Simulation summary

Within r2SCAN, harmonic, FeB-type ZrSi is found to have a minimum optical phonon frequency at q = 0 (r2SCAN, imaginary given as negative) of 152 cm^-1, a highest optical phonon frequency at the Gamma point calculated with r2SCAN without LO/TO splitting of 396 cm^-1, a lowest cell-doubling phonon frequency (r2SCAN, negative if imaginary) of 96 cm^-1, a largest imaginary phonon frequency (r2SCAN, given as negative, 0 if none) of 0 cm^-1, a maximum phonon frequency (r2SCAN) of 404 cm^-1 and a phonon DOS centroid (r2SCAN) of 253 cm^-1.
Within r2SCAN+rVV10, harmonic, YTaGe [P4/nmm, No. 129] is found to have a minimum optical phonon frequency at q = 0 (r2SCAN, imaginary given as negative) of 118 cm^-1, a highest optical phonon frequency at the Gamma point calculated with r2SCAN without LO/TO splitting of 220 cm^-1, a lowest cell-doubling phonon frequency (r2SCAN, negative if imaginary) of 46 cm^-1, a largest imaginary phonon frequency (r2SCAN, given as negative, 0 if none) of 0 cm^-1, a maximum phonon frequency (r2SCAN) of 224 cm^-1 and a phonon DOS centroid (r2SCAN) of 158 cm^-1.
W3Si4 [I4/mmm, No. 139] was studied in r2SCAN, harmonic, where its minimum optical phonon frequency at q = 0 (r2SCAN, imaginary given as negative) equals 131 cm^-1, its highest optical phonon frequency at the Gamma point calculated with r2SCAN without LO/TO splitting equals 445 cm^-1, its lowest cell-doubling phonon frequency (r2SCAN, negative if imaginary) equals 73 cm^-1, its largest imaginary phonon frequency (r2SCAN, given as negative, 0 if none) equals 0 cm^-1, its maximum phonon frequency (r2SCAN) equals 445 cm^-1 and its phonon DOS centroid (r2SCAN) equals 264 cm^-1.
La3Ag4Sn4 [Immm] was studied in r2SCAN, harmonic, where its minimum optical phonon frequency at q = 0 (r2SCAN, imaginary given as negative) equals 20 cm^-1, its highest optical phonon frequency at the Gamma point calculated with r2SCAN without LO/TO splitting equals 171 cm^-1, its lowest cell-doubling phonon frequency (r2SCAN, negative if imaginary) equals 27 cm^-1, its largest imaginary phonon frequency (r2SCAN, given as negative, 0 if none) equals 0 cm^-1, its maximum phonon frequency (r2SCAN) equals 173 cm^-1 and its phonon DOS centroid (r2SCAN) equals 101 cm^-1.
Within r2SCAN, harmonic, Ca8Mg8(NO4)(AsO4)7F8 [C2, No. 5] is found to have a minimum optical phonon frequency at q = 0 (r2SCAN, imaginary given as negative) of 52 cm^-1, a highest optical phonon frequency at the Gamma point calculated with r2SCAN without LO/TO splitting of 950 cm^-1, a lowest cell-doubling phonon frequency (r2SCAN, negative if imaginary) of 42 cm^-1, a largest imaginary phonon frequency (r2SCAN, given as negative, 0 if none) of 0 cm^-1, a maximum phonon frequency (r2SCAN) of 961 cm^-1 and a phonon DOS centroid (r2SCAN) of 389 cm^-1.
Sr2AlGe3 [P3m1, No. 156] was studied in r2SCAN, harmonic, where its minimum optical phonon frequency at q = 0 (r2SCAN, imaginary given as negative) equals 79 cm^-1, its highest optical phonon frequency at the Gamma point calculated with r2SCAN without LO/TO splitting equals 373 cm^-1, its lowest cell-doubling phonon frequency (r2SCAN, negative if imaginary) equals 42 cm^-1, its largest imaginary phonon frequency (r2SCAN, given as negative, 0 if none) equals 0 cm^-1, its maximum phonon frequency (r2SCAN) equals 373 cm^-1 and its phonon DOS centroid (r2SCAN) equals 149 cm^-1.
Within r2SCAN, harmonic, YNbN2 [P63/mmc, No. 194] is found to have a minimum optical phonon frequency at q = 0 (r2SCAN, imaginary given as negative) of 116 cm^-1, a highest optical phonon frequency at the Gamma point calculated with r2SCAN without LO/TO splitting of 672 cm^-1, a lowest cell-doubling phonon frequency (r2SCAN, negative if imaginary) of 70 cm^-1, a largest imaginary phonon frequency (r2SCAN, given as negative, 0 if none) of 0 cm^-1, a maximum phonon frequency (r2SCAN) of 672 cm^-1 and a phonon DOS centroid (r2SCAN) of 373 cm^-1.
rock-salt HfN [Fm-3m, No. 225] was studied in r2SCAN+rVV10, harmonic, where its minimum optical phonon frequency at q = 0 (r2SCAN, imaginary given as negative) equals 501 cm^-1, its highest optical phonon frequency at the Gamma point calculated with r2SCAN without LO/TO splitting equals 501 cm^-1, its lowest cell-doubling phonon frequency (r2SCAN, negative if imaginary) equals 121 cm^-1, its largest imaginary phonon frequency (r2SCAN, given as negative, 0 if none) equals 0 cm^-1, its maximum phonon frequency (r2SCAN) equals 543 cm^-1 and its phonon DOS centroid (r2SCAN) equals 318 cm^-1.
Within r2SCAN, harmonic, ScCrC2 [P63/mmc] is found to have a minimum optical phonon frequency at q = 0 (r2SCAN, imaginary given as negative) of 172 cm^-1, a highest optical phonon frequency at the Gamma point calculated with r2SCAN without LO/TO splitting of 871 cm^-1, a lowest cell-doubling phonon frequency (r2SCAN, negative if imaginary) of 103 cm^-1, a largest imaginary phonon frequency (r2SCAN, given as negative, 0 if none) of 0 cm^-1, a maximum phonon frequency (r2SCAN) of 871 cm^-1 and a phonon DOS centroid (r2SCAN) of 418 cm^-1.
Sr2Zr7O16 [R-3] was studied in r2SCAN, harmonic, where its minimum optical phonon frequency at q = 0 (r2SCAN, imaginary given as negative) equals 107 cm^-1, its highest optical phonon frequency at the Gamma point calculated with r2SCAN without LO/TO splitting equals 774 cm^-1, its lowest cell-doubling phonon frequency (r2SCAN, negative if imaginary) equals 70 cm^-1, its largest imaginary phonon frequency (r2SCAN, given as negative, 0 if none) equals 0 cm^-1, its maximum phonon frequency (r2SCAN) equals 777 cm^-1 and its phonon DOS centroid (r2SCAN) equals 351 cm^-1.
Within r2SCAN, harmonic, ScMoO4 [C2/m] is found to have a minimum optical phonon frequency at q = 0 (r2SCAN, imaginary given as negative) of 38 cm^-1, a highest optical phonon frequency at the Gamma point calculated with r2SCAN without LO/TO splitting of 834 cm^-1, a lowest cell-doubling phonon frequency (r2SCAN, negative if imaginary) of 20 cm^-1, a largest imaginary phonon frequency (r2SCAN, given as negative, 0 if none) of 0 cm^-1, a maximum phonon frequency (r2SCAN) of 877 cm^-1 and a phonon DOS centroid (r2SCAN) of 380 cm^-1.
Ba3In4Bi4 [Immm, No. 71] was studied in r2SCAN+rVV10, harmonic, where its minimum optical phonon frequency at q = 0 (r2SCAN, imaginary given as negative) equals -7 cm^-1, its highest optical phonon frequency at the Gamma point calculated with r2SCAN without LO/TO splitting equals 111 cm^-1, its lowest cell-doubling phonon frequency (r2SCAN, negative if imaginary) equals -7 cm^-1 and its maximum phonon frequency (r2SCAN) equals 115 cm^-1.
Within r2SCAN, harmonic, CuAl2-type FeSn2 is found to have a minimum optical phonon frequency at q = 0 (r2SCAN, imaginary given as negative) of 103 cm^-1, a highest optical phonon frequency at the Gamma point calculated with r2SCAN without LO/TO splitting of 198 cm^-1, a lowest cell-doubling phonon frequency (r2SCAN, negative if imaginary) of 70 cm^-1, a largest imaginary phonon frequency (r2SCAN, given as negative, 0 if none) of 0 cm^-1, a maximum phonon frequency (r2SCAN) of 204 cm^-1 and a phonon DOS centroid (r2SCAN) of 133 cm^-1.
Within r2SCAN, harmonic, Ba2SnS4 [P21/c, No. 14] is found to have a minimum optical phonon frequency at q = 0 (r2SCAN, imaginary given as negative) of 29 cm^-1, a highest optical phonon frequency at the Gamma point calculated with r2SCAN without LO/TO splitting of 379 cm^-1, a lowest cell-doubling phonon frequency (r2SCAN, negative if imaginary) of 16 cm^-1, a largest imaginary phonon frequency (r2SCAN, given as negative, 0 if none) of 0 cm^-1, a maximum phonon frequency (r2SCAN) of 383 cm^-1 and a phonon DOS centroid (r2SCAN) of 160 cm^-1.
LaPd2Ga [Pnma] was studied in r2SCAN, harmonic, where its minimum optical phonon frequency at q = 0 (r2SCAN, imaginary given as negative) equals -31 cm^-1, its highest optical phonon frequency at the Gamma point calculated with r2SCAN without LO/TO splitting equals 214 cm^-1, its lowest cell-doubling phonon frequency (r2SCAN, negative if imaginary) equals 20 cm^-1, its largest imaginary phonon frequency (r2SCAN, given as negative, 0 if none) equals -31 cm^-1 and its maximum phonon frequency (r2SCAN) equals 215 cm^-1.
HfSnO4 [P2/c, No. 13] was studied in r2SCAN, harmonic, where its minimum optical phonon frequency at q = 0 (r2SCAN, imaginary given as negative) equals 117 cm^-1, its highest optical phonon frequency at the Gamma point calculated with r2SCAN without LO/TO splitting equals 761 cm^-1, its lowest cell-doubling phonon frequency (r2SCAN, negative if imaginary) equals 65 cm^-1, its largest imaginary phonon frequency (r2SCAN, given as negative, 0 if none) equals 0 cm^-1, its maximum phonon frequency (r2SCAN) equals 763 cm^-1 and its phonon DOS centroid (r2SCAN) equals 369 cm^-1.
Within r2SCAN, harmonic, half-Heusler NbCoSb [F-43m, No. 216] is found to have a minimum optical phonon frequency at q = 0 (r2SCAN, imaginary given as negative) of 191 cm^-1, a highest optical phonon frequency at the Gamma point calculated with r2SCAN without LO/TO splitting of 219 cm^-1, a lowest cell-doubling phonon frequency (r2SCAN, negative if imaginary) of 73 cm^-1, a largest imaginary phonon frequency (r2SCAN, given as negative, 0 if none) of 0 cm^-1, a maximum phonon frequency (r2SCAN) of 232 cm^-1 and a phonon DOS centroid (r2SCAN) of 151 cm^-1.
Ir2BeGa [Fm-3m, No. 225] (element: Be) was studied in r2SCAN, harmonic, where its minimum optical phonon frequency at q = 0 (r2SCAN, imaginary given as negative) equals 160 cm^-1, its highest optical phonon frequency at the Gamma point calculated with r2SCAN without LO/TO splitting equals 349 cm^-1, its lowest cell-doubling phonon frequency (r2SCAN, negative if imaginary) equals 97 cm^-1, its largest imaginary phonon frequency (r2SCAN, given as negative, 0 if none) equals 0 cm^-1, its maximum phonon frequency (r2SCAN) equals 396 cm^-1 and its phonon DOS centroid (r2SCAN) equals 209 cm^-1.
IrSb2 [Pa-3, No. 205] was studied in r2SCAN, harmonic, where its minimum optical phonon frequency at q = 0 (r2SCAN, imaginary given as negative) equals 63 cm^-1, its highest optical phonon frequency at the Gamma point calculated with r2SCAN without LO/TO splitting equals 173 cm^-1, its lowest cell-doubling phonon frequency (r2SCAN, negative if imaginary) equals 37 cm^-1, its largest imaginary phonon frequency (r2SCAN, given as negative, 0 if none) equals 0 cm^-1, its maximum phonon frequency (r2SCAN) equals 173 cm^-1 and its phonon DOS centroid (r2SCAN) equals 124 cm^-1.
Zr4TiN5 [I4/m, No. 87] was studied in r2SCAN, harmonic, where its minimum optical phonon frequency at q = 0 (r2SCAN, imaginary given as negative) equals 141 cm^-1, its highest optical phonon frequency at the Gamma point calculated with r2SCAN without LO/TO splitting equals 532 cm^-1, its lowest cell-doubling phonon frequency (r2SCAN, negative if imaginary) equals 78 cm^-1, its largest imaginary phonon frequency (r2SCAN, given as negative, 0 if none) equals 0 cm^-1, its maximum phonon frequency (r2SCAN) equals 546 cm^-1 and its phonon DOS centroid (r2SCAN) equals 335 cm^-1.
tetragonal Y2Ge2O7 was studied in r2SCAN, harmonic, where its minimum optical phonon frequency at q = 0 (r2SCAN, imaginary given as negative) equals 65 cm^-1, its highest optical phonon frequency at the Gamma point calculated with r2SCAN without LO/TO splitting equals 887 cm^-1, its lowest cell-doubling phonon frequency (r2SCAN, negative if imaginary) equals 38 cm^-1, its largest imaginary phonon frequency (r2SCAN, given as negative, 0 if none) equals 0 cm^-1, its maximum phonon frequency (r2SCAN) equals 896 cm^-1 and its phonon DOS centroid (r2SCAN) equals 378 cm^-1.
Ba2(O2)F2 [C2/m, No. 12] was studied in r2SCAN, harmonic, where its minimum optical phonon frequency at q = 0 (r2SCAN, imaginary given as negative) equals 73 cm^-1, its highest optical phonon frequency at the Gamma point calculated with r2SCAN without LO/TO splitting equals 914 cm^-1, its lowest cell-doubling phonon frequency (r2SCAN, negative if imaginary) equals 47 cm^-1, its largest imaginary phonon frequency (r2SCAN, given as negative, 0 if none) equals 0 cm^-1, its maximum phonon frequency (r2SCAN) equals 917 cm^-1 and its phonon DOS centroid (r2SCAN) equals 220 cm^-1.
Y5Ga3 [P63/mcm, No. 193] was studied in r2SCAN, harmonic, where its minimum optical phonon frequency at q = 0 (r2SCAN, imaginary given as negative) equals -38 cm^-1, its highest optical phonon frequency at the Gamma point calculated with r2SCAN without LO/TO splitting equals 196 cm^-1, its lowest cell-doubling phonon frequency (r2SCAN, negative if imaginary) equals -31 cm^-1, its largest imaginary phonon frequency (r2SCAN, given as negative, 0 if none) equals -38 cm^-1 and its maximum phonon frequency (r2SCAN) equals 196 cm^-1.
Within r2SCAN, harmonic, TaSi [Cmcm, No. 63] is found to have a minimum optical phonon frequency at q = 0 (r2SCAN, imaginary given as negative) of 146 cm^-1, a highest optical phonon frequency at the Gamma point calculated with r2SCAN without LO/TO splitting of 471 cm^-1, a lowest cell-doubling phonon frequency (r2SCAN, negative if imaginary) of -55 cm^-1, a largest imaginary phonon frequency (r2SCAN, given as negative, 0 if none) of -55 cm^-1 and a maximum phonon frequency (r2SCAN) of 490 cm^-1.